DFT results

With r2SCAN, we obtain for orthorhombic La31O32S16Se8Sn (Cmm2, no. 35) a magnetic moment per atom of 0.0 μ_B/atom.
With r2SCAN, we obtain for tetragonal Ag2CsTe2 (P4/nmm, no. 129) a magnetic moment per atom of 0.0 μ_B/atom.
Calculations on rhombohedral LaMgPS6Si (R3, no. 146) with r2SCAN yield a magnetic moment per atom of 0.0 μ_B/atom.
Calculations on cubic MgPt2Ti (Fm-3m, no. 225) with PBEsol yield a magnetic moment per atom of 0.0 μ_B/atom.
With r2SCAN, we obtain for TlIn30TcO32 (P4mm) (remark: the magnetic order is undecided) a magnetic moment per atom of 0.1 μ_B/atom.
With r2SCAN+U, we obtain for orthorhombic La2O7Ti2 (Cmc2_1, no. 36) a magnetic moment per atom of 0.0 μ_B/atom.
Calculations on HfTaB4 (R-3m) with r2SCAN yield a magnetic moment per atom of 0.0 μ_B/atom.
Calculations on 1T-MnSe2 with r2SCAN (remark: the magnetic order is undecided) yield a magnetic moment per atom of 1.0 μ_B/atom. When MnSe2 (P-3m1) is measured, the saturation moment per atom is 1.3 μB (monolayer, film, approximate, MBE-grown on GaSe-seeded GaAs).
With r2SCAN, we obtain for YPaAs2 (P4/nmm) (remark: the magnetic order is undecided) a magnetic moment per atom of 0.0 μ_B/atom.
Calculations on orthorhombic AgClCsKSe (Cmc2_1, no. 36) with r2SCAN+rVV10 yield a magnetic moment per atom of 0.0 μ_B/atom.
With r2SCAN, we obtain for cubic OsTeZr (F-43m, no. 216) a magnetic moment per atom of 0.0 μ_B/atom.
Calculations on Mg15CdO16 (Cmmm) with HSE06 yield a magnetic moment per atom of 0.0 μ_B/atom.
Calculations on MgTi2N3 (P-3m1) with PBEsol yield a magnetic moment per atom of 0.0 μ_B/atom.
With r2SCAN+U, we obtain for HgNi15TiSi7O32 (Cm) a magnetic moment per atom of 0.0 μ_B/atom.
With r2SCAN, we obtain for tetragonal Ba24FO31TcZr3 (P4mm, no. 99) a magnetic moment per atom of 0.0 μ_B/atom.
With HSE06, we obtain for monoclinic AlCaGeLaN4 (P2_1, no. 4) a magnetic moment per atom of 0.0 μ_B/atom.
With r2SCAN+rVV10, we obtain for monoclinic Cs2O10S3 (C2/c, no. 15) a magnetic moment per atom of 0.0 μ_B/atom.
Calculations on trigonal AsF2La2 (P-3m1, no. 164) with r2SCAN yield a magnetic moment per atom of 0.0 μ_B/atom.
With r2SCAN+rVV10, we obtain for orthorhombic FInO (Pbcm, no. 57) a magnetic moment per atom of 0.0 μ_B/atom.
With r2SCAN, we obtain for trigonal C10Ga3HgSnTa14 (P3m1, no. 156) a magnetic moment per atom of 0.0 μ_B/atom.
With PBEsol, we obtain for trigonal Ga5InSb29 (P3m1, no. 156) a magnetic moment per atom of 0.0 μ_B/atom.
With r2SCAN, we obtain for Sc2Rh3Pb2 (I4/mmm) a magnetic moment per atom of 0.0 μ_B/atom.
With PBEsol, we obtain for monoclinic KS2Sb (C2/c, no. 15) a magnetic moment per atom of 0.0 μ_B/atom.
Calculations on MgPd2Te6 (R-3) with r2SCAN+rVV10 yield a magnetic moment per atom of 0.0 μ_B/atom.